DFT results

r²SCAN+rVV10 run on α-cristobalite SiO2(101) surface with 4.9 single silanol groups per nm², loss peak (mostly the O-H stretch of weakly hydrogen-bonded OH bonded to Si; the lower in wavenumber of 2 such) in the infrared difference spectrum (after less before, reacting groups only, field normal to the surface, 20 cm-1 line width) of the step O-H* + SiMe3(NC4H8) → O-SiMe2(NC4H8)* + CH4, cell covering 1.6 square nanometres (remark: such values missed their lab check in r2SCAN+rVV10; the product may have lower forms) finished: harmonic frequency = 3696 1/cm